Simulation summary

formula & symmetry & system & theory & result \\
\hline
Ti$_4$AuZnC$_2$ & P-6m2 & - & HSE06 hybrid DFT & ΔH$_f$ -0.70 eV/atom \\
MoPAs & Cmc2$_1$ & under biaxial strain of -1.5% in the (001) plane & r2SCAN meta-GGA & longest P–neighbour distance in the first coordination sphere 2.486 Å; strain along the (001) plane normal 1.074 % \\
YCuSSe & Cmm2 & - & DD-r2SCANH & calculated minimum direct band gap 2.102 eV \\
Si & Ia-3 & +1.8% shear strain between [001] and [110] & SCC-DFTB (tight binding) & ΔE vs. the undeformed cell 0.929 meV atom⁻¹; τ 0.915 GPa \\
Hf$_5$Si & R32 & using the Ti$_5$Si cell parameters & PET-OMat-S (machine-learned potential) & minimum optical phonon frequency ω$_{min}$ at the Γ point (imaginary modes negative) 82.56 cm⁻¹ \\
Mg$_3$VO$_4$ & P2/c & - & r2SCAN meta-GGA & volume 9.4 Å³ per atom \\
TiNiCuAl & P63mc & - & DFT (PBEsol) & calculated E$_g$ 0.00 eV \\
Ca$_2$AlF$_8$ & C2/m & - & r2SCAN meta-GGA & length of lattice vector a 9.399 Å; b-axis length 7.030 Å; c 4.512 Å; mass density 3.100 g cm⁻³; average nearest-neighbor distance ⟨d$_{NN}$⟩ 1.978 Å; conventional-cell β 111.4 deg \\